Computed values

Compound & Symmetry & System & Theory & Remark & Ionization energy [eV] \\
\hline
BiSbSeTe$_{2}$ & R3m, #160 & two-dimensional (2D) nanosheet, 2 ML & DFT-HSE06 & doubtful & 5.37 \\
(1 0 0)-oriented AsFrNa$_{2}$S$_{4}$ surface & I$\bar{4}$2m, #121 & film thickness 7.2 Å & DFT-PBEsol & - & 5.67 \\
(11$\bar{2}$0)-oriented AsCuSr surface & P$\bar{6}$m2, #187 & film thickness 8.3 Å & DFT-HSE06 & doubtful: this k-mesh is coarse for a metal & 3.57 \\
(10$\bar{1}$0)-oriented O$_{8}$SiSrV$_{2}$ surface & P$\bar{3}$, #147 & film thickness 9.2 Å & BEEF-vdW & - & 8.59 \\
InTaO3 & C2/m & (110) surface, 12.5 Å film & MS1 & - & 5.58 \\
(1 0 0)-oriented Al$_{2}$CaTe$_{4}$ surface & P4/nbm, #125 & film thickness 8.0 Å & HSE03 & - & 6.14 \\
(0 0 1)-oriented rubidium permanganate surface & Pnma, #62 & film thickness 11.4 Å & optPBE-vdW & - & 7.56 \\
(1 0 0)-oriented Al$_{5}$AsP$_{2}$Sb$_{2}$ surface & Imm2, #44 & film thickness 6.1 Å & MS2 & - & 5.36 \\
(1 0 0)-oriented Cs$_{2}$SnTe$_{4}$Zn surface & I$\bar{4}$2m, #121 & film thickness 13.5 Å & HSE12s+SOC & - & 5.41 \\
H$_{2}$S$_{2}$SeTh$_{2}$ & - & two-dimensional (2D) nanosheet & DFT-r2SCAN & - & 7.49 \\
Ga$_{4}$In$_{2}$S$_{3}$Te$_{3}$ & Cm, #8 & two-dimensional (2D) nanosheet, 2 ML & rVV10 & doubtful & 5.81 \\
(1 0 0)-oriented calcium triphosphide surface & C2/m, #12 & film thickness 7.9 Å & HSE12s & - & 4.30 \\
(1 0 0)-oriented Cd$_{5}$SSe$_{4}$ surface & I$\bar{4}$, #82 & film thickness 9.5 Å & DFT-r2SCAN & - & 5.79 \\
IrAsTe & - & (010) film, about 12 Å thick & DFT-HSE06 & - & 5.35 \\
(1 0 0)-oriented K$_{2}$PtSb$_{2}$ surface & Cmcm, #63 & film thickness 6.9 Å & DFT-r2SCAN & - & 2.67 \\
CdSe$_{3}$Zn$_{2}$ & - & two-dimensional (2D) nanosheet & DFT-HSE06 & - & 6.62 \\